With r²SCAN, we obtain for V_Ir⁰ in rhombohedral NiIrGe₂Si₂ [#166] (24-atom host supercell, chemical potentials taken from the elemental phases) a formation energy of 1.90 eV.
Calculations on V_Te⁰ (site 3 of 6) in trigonal PtZrHfTe₆ [#156] (36-atom host supercell, chemical potentials taken from the elemental phases) with HSE06+D3(BJ) (remark: doubtful: it includes the strain energy of another functional's geometry) yield a formation energy of 4.01 eV.
Calculations on V_O⁰ (site 4 of 8) in triclinic Sn₅Cd₄GeO₁₆ [#2] (52-atom host supercell, chemical potentials taken from the elemental phases) with GGA-PBEsol (remark: doubtful: the cell isn't fully relaxed) yield a formation energy of 3.25 eV.
With DFT-LDA, we obtain for V_O⁰ in cubic Sc₃MgO [#221] (40-atom host supercell, chemical potentials taken from the elemental phases) (remark: doubtful: it includes the strain energy of another functional's geometry) a formation energy of 7.40 eV.
With GGA-PBEsol, we obtain for a neutral W-on-Hf antisite in HfWN [P3m1] (27-atom cell, from the pure elements) a formation energy of 2.27 eV.
Calculations on a neutral Rb vacancy in RbPt2Se3 [R-3m] (24-atom cell, from the pure elements) with PET-OMat-S (machine-learned potential) yield a formation energy of 2.26 eV.
With HSE, we obtain for V_S⁰ (site 1 of 5) in rhombohedral Zn₂Hg₂MgS₅ [#160] (30-atom host supercell, chemical potentials taken from the elemental phases) a formation energy of 2.35 eV.
With r2SCAN+D4, we obtain for a neutral In vacancy in HInO2 [P213] (64-atom cell, from the pure elements) a formation energy of 8.56 eV.